When the band of the symmetric Si-Cl stretch of Cl bonded to Si (mixed with the Si-Si stretch of SiH bonded to two Cl and Si; one mode per cell) at the reacting site after the step SiHCl3(g) → SiHCl2* + Cl* (at two bonded surface atoms (bare Si and bare Si)) on otherwise H-covered Si(110) (1.3 nm² cell) is calculated with GGA-PBEsol (remark: the product may have lower forms), the harmonic vibrational wavenumber ν̃ is 520 cm-1. When the C–vacancy complex (C_Si–V_O) in quartz (SiO₂) [P3₂21] (charge +2, C1 symmetry, local vibrational mode: the highest of 2 found about its light atoms, mainly a stretch of O-C) is calculated with RPBE at r2SCAN's lattice (remark: its lab check passed, but had no case like this; further local modes may be missing), the ω_harm is 1485 cm-1.